RPBE ΔSCF on r2SCAN+rVV10 geometries predicts that a surface W atom (bonded to 10 W, and to 2 C of the adsorbate; 0.1 Å above the adsorbate-free surface's top heavy atom; one of 2 alike) beside intact adsorbed aniline on bare W(110) slab (coverage 0.88 per nm²) (remark: its lab check passed, but had no case like this) has a W 4f7/2 binding energy (referenced to the Fermi level, calibrated to one measured line) of 31.27 eV and a W 4f7/2 binding energy shift relative to the substrate peak of -0.12 eV.